Compound & Theory & Separation work [J/m²] & Shortest interatomic distance across the interface [Å] & Interface dipole barrier [eV] \\
\hline
film of R-3m B6O(10-11) on P-4m2 Si3Ge(210) [diamond structure (310)] & r²SCAN+rVV10 & 3.40 & 1.83 & 0.438 \\